r²SCAN+rVV10 run on polar orthorhombic (Pca21) Hf0.5Zr0.5O2 with Sc on 9.38% of the cation sites and V on 9.38% of the cation sites, stress-free, one quasi-random Hf13Zr13Sc3V3O64 cell, single domain, axis 1 the long one and 3 along the polarization as counted from fluorite (remark: not checked against measurements) finished: stiffness coefficient C11 = 285 GPa, stiffness coefficient C22 = 346 GPa, stiffness coefficient C33 = 347 GPa, stiffness coefficient C23 = 116 GPa, stiffness coefficient C13 = 70 GPa, stiffness coefficient C12 = 101 GPa
LDA run on polar orthorhombic (Pca21) Hf0.5Zr0.5O2 with Tb on 6.25% of the cation sites and compensating vacancies on 1.56% of the O sites, stress-free, one quasi-random Hf15Zr15Tb2O63 cell, single domain, axis 1 the long one and 3 along the polarization as counted from fluorite (remark: not checked against measurements) finished: stiffness coefficient C11 = 393 GPa, stiffness coefficient C22 = 387 GPa, stiffness coefficient C33 = 375 GPa, stiffness coefficient C23 = 132 GPa, stiffness coefficient C13 = 132 GPa, stiffness coefficient C12 = 165 GPa
LDA run on wurtzite Zn0.67Mg0.33O with 4.17% of the anions replaced by Se, stress-free, one quasi-random Zn32Mg16O46Se2 cell, single domain (remark: not checked against measurements) finished: stiffness coefficient C11 = 204 GPa, stiffness coefficient C12 = 121 GPa, stiffness coefficient C13 = 108 GPa, stiffness coefficient C33 = 194 GPa, stiffness coefficient C44 = 41 GPa
r2SCAN run on polar orthorhombic (Pca21) HfO2 with Sr on 6.25% of the cation sites and Nb on 12.5% of the cation sites, stress-free, one quasi-random Hf26Nb4Sr2O64 cell, single domain, axis 1 the long one and 3 along the polarization as counted from fluorite (remark: not checked against measurements) finished: stiffness coefficient C11 = 292 GPa, stiffness coefficient C22 = 371 GPa, stiffness coefficient C33 = 384 GPa, stiffness coefficient C23 = 126 GPa, stiffness coefficient C13 = 89 GPa, stiffness coefficient C12 = 111 GPa
HSE06 run on wz-AlN containing Mg and Hf at overall cation-site fractions of 25% and 25%, with the dopants arranged in unbroken columns along [0001], stress-free, Al24Mg12Hf12N48 cell, single domain (remark: not checked against measurements) finished: stiffness coefficient C11 = 292 GPa, stiffness coefficient C12 = 146 GPa, stiffness coefficient C13 = 120 GPa, stiffness coefficient C33 = 199 GPa, stiffness coefficient C44 = 108 GPa
PBEsol run on La-substituted wurtzite Zn0.67Mg0.33O (cation-site fraction 4.17%) with compensating cation vacancies (cation-site fraction 2.08%), stress-free, one quasi-random Zn29Mg16La2O48 cell, single domain (remark: not checked against measurements) finished: stiffness coefficient C11 = 170 GPa, stiffness coefficient C12 = 99 GPa, stiffness coefficient C13 = 89 GPa, stiffness coefficient C33 = 160 GPa, stiffness coefficient C44 = 38 GPa
PBEsol run on Si-substituted wurtzite Zn0.67Mg0.33O (cation-site fraction 2.08%) with compensating cation vacancies (cation-site fraction 2.08%), stress-free, one quasi-random Zn30Mg16SiO48 cell, single domain (remark: not checked against measurements) finished: stiffness coefficient C11 = 179 GPa, stiffness coefficient C12 = 102 GPa, stiffness coefficient C13 = 93 GPa, stiffness coefficient C33 = 174 GPa, stiffness coefficient C44 = 38 GPa
r2SCAN run on polar Pca2₁ phase of Hf0.5Zr0.5O2 with 6.25 cat.% Sc and Cl on 3.12% of anion sites, stress-free, one quasi-random Hf15Zr15Sc2O62Cl2 cell, single domain, axis 1 the long one and 3 along the polarization as counted from fluorite (remark: not checked against measurements) finished: stiffness coefficient C11 = 345 GPa, stiffness coefficient C22 = 374 GPa, stiffness coefficient C33 = 360 GPa, stiffness coefficient C23 = 116 GPa, stiffness coefficient C13 = 90 GPa, stiffness coefficient C12 = 131 GPa
HSE06 run on polar orthorhombic (Pca21) HfO2 with Al on 6.25% of the cation sites and W on 3.12% of the cation sites, stress-free, one quasi-random Hf29Al2WO64 cell, single domain, axis 1 the long one and 3 along the polarization as counted from fluorite (remark: not checked against measurements) finished: stiffness coefficient C11 = 234 GPa, stiffness coefficient C22 = 387 GPa, stiffness coefficient C33 = 383 GPa, stiffness coefficient C23 = 120 GPa, stiffness coefficient C13 = 51 GPa, stiffness coefficient C12 = 92 GPa
r²SCAN+rVV10 run on Ca and Si co-doped wurtzite GaN (16.7% and 16.7% of cation sites, respectively), (0001) film at 0% biaxial strain, one quasi-random Ga32Ca8Si8N48 cell, single domain (remark: not checked against measurements) finished: stiffness coefficient C11 = 282 GPa, stiffness coefficient C12 = 125 GPa, stiffness coefficient C13 = 100 GPa, stiffness coefficient C33 = 289 GPa, stiffness coefficient C44 = 76 GPa
PBEsol run on polar orthorhombic (Pca21) ZrO2 with Mg on 6.25% of the cation sites and Ta on 12.5% of the cation sites, stress-free, one quasi-random Zr26Ta4Mg2O64 cell, single domain, axis 1 the long one and 3 along the polarization as counted from fluorite (remark: not checked against measurements) finished: stiffness coefficient C11 = 334 GPa, stiffness coefficient C22 = 361 GPa, stiffness coefficient C33 = 355 GPa, stiffness coefficient C23 = 119 GPa, stiffness coefficient C13 = 97 GPa, stiffness coefficient C12 = 130 GPa